## Si2N2O (space group Cmc21), carbon incorporated on the nitrogen sublattice complexed with the nitrogen vacancy, charge -1, spin 1/2, about C1 symmetry, nucleus: N with 3 Si at 1.70 to 1.77 Å, 4.47 Å from the atom with the most spin
HSE06 results
principal ¹⁴N hyperfine value (smallest in size): 14.8 MHz
principal ¹⁴N hyperfine value (middle in size): 15.0 MHz
principal ¹⁴N hyperfine value (largest in size): 23.3 MHz
core-polarization part of the isotropic ¹⁴N hyperfine coupling: -2.38 MHz

## beta-Si3N4 (space group P63/m), carbon incorporated on the nitrogen sublattice complexed with carbon incorporated on the silicon sublattice, charge +2, spin 1/2, on the N site with 3 Si at a mean 1.73 Å, about Cs symmetry, nucleus: N with 1 C at 1.36 Å and 2 Si at 1.80 to 1.86 Å, 2.4 Å from the atom with the most spin, mean of 2 alike
HSE06 results
principal ¹⁴N hyperfine value (smallest in size): 9.98 MHz
principal ¹⁴N hyperfine value (middle in size): 10.1 MHz
principal ¹⁴N hyperfine value (largest in size): 13.8 MHz
core-polarization part of the isotropic ¹⁴N hyperfine coupling: -0.89 MHz

## wurtzite GaN (space group P63mc), Ge on Ga's site next to a vacancy of Ga, charge -1, spin 1/2, about Cs symmetry, nucleus: N with 4 Ga at 1.94 to 1.98 Å, 2.97 Å from the atom with the most spin, mean of 2 alike
HSE06 results
principal ¹⁴N hyperfine value (smallest in size): 2.70 MHz
principal ¹⁴N hyperfine value (middle in size): 2.73 MHz
principal ¹⁴N hyperfine value (largest in size): 8.92 MHz
core-polarization part of the isotropic ¹⁴N hyperfine coupling: -1.92 MHz